DFT results

At the r²SCAN level, a Zn atom (bonded to 4 O; to 5 O without the defect; 2.65 Å from the defect) at an O vacancy holding two H (charge +2; as one H on metal and a hydroxyl; the missing O was bonded to 2 In, 1 Ga and 1 Zn; nearest metals In at 1.6 Å, Ga at 2.4 Å, In at 2.5 Å, Zn at 2.8 Å and In at 3.7 Å) in amorphous In-Ga-Zn-O (In:Ga:Zn = 4:1:1) (remark: such values missed their lab check; a learned potential made the glass) shows a C_Q(⁶⁷Zn) of 29.3 MHz and an EFG tensor asymmetry of 0.62. According to RPBE//rev-vdW-DF2, an adlayer of EtCp on Al/Ni-terminated NiAl(110) (1.64 nm² cell) (remark: not checked against measurements; lies above a mixture of thinner and denser layers in rev-vdW-DF2) has a ΔE_f per adsorbate at 3.0 nm^-2 vs. CH4(g) and H2(g), mean of 9.17 eV. According to r²SCAN, As on N's site next to a vacancy of Ga in wurtzite GaN in P63mc (net spin 1 μB at charge 0 and 0 μB at charge -1) (remark: the same atoms are lower as another defect; it has rearranged away from the named sites; one charge is never the lowest (negative U); from an extrapolated curve; such values missed their lab check) has a structural relaxation energy of the q = -1 state from the atomic positions of the q = 0 state of 2.44 eV. At the ωB97M-V//r²SCAN+rVV10 level, tetrakis(dimethylamido)hafnium adsorbed on a full inhibitor layer of (3-aminopropyl)triethoxysilane (bound by APTES + H* → SiC7H18NO2* + C2H6O; 1.4 per nm²) on amorphous SiO2 film surface with an areal OH density of 4.1/nm² (1.45 nm² cell) (remark: not checked against measurements; one patch of a glass that a learned potential made; the slab has a lower form) shows a molecular adsorption energy (negative if bound) of -0.86 eV. At the binary-encounter-Bethe (BEB) theory on Hartree-Fock orbitals with an ωB97M-V threshold level, gaseous BMe2(NSi2H6) (name: (disilylamino)dimethylborane) (remark: not checked against measurements) shows a ⟨σ_ion v⟩ for Maxwellian electrons at kT_e = 2 eV of 2.7e-16 m³/s, a ⟨σ_ion v⟩ for Maxwellian electrons at kT_e = 3 eV of 2.7e-15 m³/s, a ⟨σ_ion v⟩ for Maxwellian electrons at kT_e = 5 eV of 2e-14 m³/s and a ⟨σ_ion v⟩ for Maxwellian electrons at kT_e = 10 eV of 1.2e-13 m³/s. According to transition-state theory on optB88-vdW//r²SCAN+rVV10, the reaction [S]* + Mo(CO)6 → [S]Mo(CO)5* + CO at a full inhibitor layer of benzenethiol (bound by PhSH → C6H5* + S* + ½ H2; 2.0 per nm²) on clean W(110) (1.48 nm² cell, gas at 10 Pa) (remark: not checked against measurements; from a constrained structure, not a true saddle; with estimated vibrations) has an activation energy for reaction out of the adsorbed state from the Arrhenius equation at 250 °C of 0.23 eV, a log10 of the surface reaction rate constant relative to the adsorbed state, k in s⁻¹, T = 250 °C of 10.9, a log10(k_−1/s⁻¹) for the reverse step at 250 °C of 4.4 and a log10 of the reaction probability at 250 °C of -4.0. According to rev-vdW-DF2, an adlayer of atomic Nb on Si-terminated NbSi2(10-12) (1.53 nm² cell) (remark: the surface itself rearranges; at best metastable in rev-vdW-DF2; may be far too high, as forms that rebuild the surface were set aside) has a work function for an areal density of 16.9 adsorbates per nm² of 4.07 eV and a Δq_Bader per adsorbate (mean, negative for electron gain) at 16.9 nm⁻² of 0.26 e. At the r²SCAN on r²SCAN+rVV10 geometries level, a C atom (in C3H9Si; bonded to 3 H and Si; one of 3 alike) of the adsorbed product of the step O-H* + SiMe3(NMe2) → O-SiMe3* + HNMe2 on am-HfO2 with a surface OH concentration of 6.7 per nm² (coverage 0.84 per nm²) (remark: one small patch, and a learned potential made the glass; the product may have lower forms) shows a net Bader charge of the carbon atom in the ground state of -0.74 e, a Bader atomic charge q(C) in the core-hole final state, hole charge counted of -1.38 e, an extra electrons in the adsorbate's Bader volumes with the core hole relative to the ground state (overestimate of charge transfer) of 0.09 and a range of initial-state C 1s core-level shifts among like atoms (max − min) of 0.29 eV. At the LC-ωPBE-D3(BJ)/SMD//B3LYP-D4 with no outer waters and a literature proton hydration energy level, the acid dissociation [InF2(H2O)4]⁺ ⇌ [InF2(OH)(H2O)3] + H⁺ in water (remark: the same calculation in ωB97M-V/SMD missed its lab check; the method's mean absolute error on like measurements is 4.1 log units; a structure keeps a stray imaginary mode) shows a pKa value at 25 °C of 5.3. At the RPBE + harmonic transition-state theory on rescaled r²SCAN geometries and vibrations level, interstitial S (S_i) diffusion in cubic ruthenium aluminide in Pm-3m (under 1 bar each of H2S and H2, as if the solution stayed dilute and no compound formed) (remark: not checked against measurements) shows a base-10 logarithm of the permeability in atoms per meter per second at 100 °C of -36.9, a base-10 logarithm of the permeability in atoms per meter per second at 400 °C of -11.4 and a base-10 logarithm of the permeability in atoms per meter per second at 800 °C of 0.5. At the ωB97M-V//r²SCAN+rVV10 level, the ligand transfer F* + TiCl4 → Cl* + TiFCl3, which hands Cl to a top Al atom (originally bonded to 5 F) on α-AlF3 (11-20) (1.39 nm² cell) (remark: not checked against measurements) shows a ΔE_r from isolated reactants to desorbed products of 0.00 eV, a ΔE from separated reactants to adsorbed products, prior to desorption of -1.64 eV and an E_des of the gaseous product of 1.64 eV. Experimentally, Ge (Fd-3m) has a defect level above the valence band of 0.15 eV (for Au, acceptor, second gold level Au(2)) and a defect level below the conduction band of 0.2 eV (for Au, acceptor, second level). At the HISS level, Au at a substitutional site in germanium (net spin 0 μB at charge -1 and 1 μB at charge -2) (remark: the spin is unsure; this method missed its lab check) shows a (-1/-2) charge transition level above the VBM of 0.76 eV and a (-1/-2) charge transition level below the CBM of 0.31 eV. According to HSE06, interstitial Ru in bixbyite In2O3 in Ia-3 (remark: a lower state may be missing; this method missed its lab check on levels) has a zero-phonon line (ZPL) for hole capture at q = +2 of 1.55 eV, a reorganization energy for hole capture by the q = +2 defect of 1.01 eV, a mean phonon energy ħω for hole capture at q = +2 of 55 meV, a lower limit of the Huang-Rhys parameter for hole capture at q = +2 of 18.2 and a classical hole capture barrier (q = +2) of 0.07 eV. At the transition-state theory on rev-vdW-DF2//r²SCAN+rVV10 level, the reaction MoO2Cl* + H2 → MoHO2* + HCl on hydroxylated monoclinic ZrO2(-111), with 4.5 bridging OH per nm², carrying the product of O-H* + MoO2Cl2 → O-MoO2Cl* + HCl (1.33 nm² cell, gas at 10 Pa) (remark: not checked against measurements; the precursor's own reaction is doubtful) shows a log10(r_net / s⁻¹) per site at 150 °C, competing reactions neglected of -16.1, a log10(r_net / s⁻¹) per site at 250 °C, competing reactions neglected of -12.5, a log10(r_net / s⁻¹) per site at 350 °C, competing reactions neglected of -10.1 and a log10(r_net / s⁻¹) per site at 450 °C, competing reactions neglected of -8.3. According to r²SCAN-D4//ωB97X-D3(BJ), dissociative ionization of gaseous GeF4(PH3) by electron impact to give GeF4 + PH3⁺ + 2 e⁻ (remark: not checked against measurements) has a thermochemical threshold at 0 K of 9.84 eV. According to r²SCAN, an O atom (bonded to 1 In, 1 Ga and 1 Zn; 3.88 Å from the defect) at interstitial H (charge +1; as a hydroxyl; nearest metals Ga at 2.4 Å, Zn at 2.6 Å, In at 2.7 Å, Ga at 2.8 Å and In at 2.9 Å) in amorphous In-Ga-Zn-O (In:Ga:Zn = 2:2:1) (remark: not checked against measurements; a learned potential made the glass; without the cell's charged background, about 0.2 eV higher per unit of positive charge; with the core hole its sign may differ) has an O 1s binding energy shift in the initial-state approximation, relative to the O mean in the pristine film of -0.29 eV and an initial-state chemical shift of the O 1s XPS binding energy from the same atom's defect-free value of -0.01 eV. At the r²SCAN+rVV10 level, AlEt3 adsorbed on TiN(111), with a full layer of O in the places of the next N (coverage 1.08 per nm², intact) (remark: an idealized termination; a bond of the surface opens) shows a Bader charge on the adsorbate (net, positive for electron loss) of 0.38 e and a change in work function on adsorption (ΔΦ) of -1.24 eV. At the r²SCAN + spin-orbit coupling + Boltzmann transport with a constant mean free path level, hexagonal Ni2Ga in P63/mmc (r2SCAN structure) (remark: the same calculation in r2SCAN missed its lab check; the lattice has imaginary phonons at 295 K in one or more functionals; so anisotropic that a polycrystal's value can lie far from the mean) shows an apparent carrier concentration from the magnitude of the mean Hall coefficient at 295 K of 19.5 ×10²² cm⁻³ and a ratio of Hall mobility to mean free path (in nm) at 295 K of 0.272 cm²/(V s). According to r²SCAN, a vacancy of Al in wurtzite AlN in P63mc (in its lowest form at each charge) (remark: not checked against measurements) has a (-2/-3) charge transition level above the VBM of 2.38 eV, a rate of change with pressure of E_T − E_V for the (-2/-3) level of 9 meV/GPa and a pressure coefficient of the depth of the (-2/-3) charge transition level below the conduction band edge of 33 meV/GPa. At the RPBE//rev-vdW-DF2 level, the elementary step SiH2Br* → SiH2* + Br* over the silicon-terminated (021) facet of C49-phase TiSi2 (axis convention a < c < b) (remark: not checked against measurements) shows a reaction energy E_rxn, non-interacting separate adsorbates of -0.19 eV. At the HSE06 level, SrCu2As2 in I4/mmm (r2SCAN structure) shows a ρ₀λ product along a (constant mean free path approximation) of 21.2 ×10⁻¹⁶ Ω m², a ρ₀λ product along c (constant mean free path approximation) of 31.8 ×10⁻¹⁶ Ω m² and a ρ·λ (constant-MFP model, with ρ taken as 3/Tr σ) of 23.8 ×10⁻¹⁶ Ω m². According to PBE0-D3(BJ)//ωB97X-D3(BJ), the gas-phase dissociative electron attachment e⁻ + Y(MeCp)2 → Y(MeCp)⁻ + MeCp (remark: not checked against measurements) has a thermochemical threshold at 0 K of 3.59 eV. At the PBE0-D3(BJ)//ωB97X-D3(BJ) level, the removal of NH2 from gaseous MoOCl(NH2) to leave MoOCl (remark: not checked against measurements; a ground state's spin is unsure) shows a BDE(0 K) of 3.65 eV. At the rev-vdW-DF2 level, the conversion of hexafluoroacetylacetonate and NH3 to hexafluoroacetylacetone (enol) and NH2 on iridium (211) (all species adsorbed) (Hhfac: hexafluoroacetylacetone (enol), hfac: hexafluoroacetylacetonate) (remark: this method missed its lab check; a lower minimum lies just before the saddle) shows an activation barrier from reactants adsorbed at infinite separation of 1.19 eV.